Computed values

[RPBE] substitutional Cl on the Al site at the Σ3 (111)[1-10] symmetric tilt grain boundary of CsCl-type RhAl, one solute per 0.61 nm² of boundary area (remark: not checked against measurements): energy change on moving the solute from a substitutional site in bulk RhAl to the most stable segregation site = -1.18 eV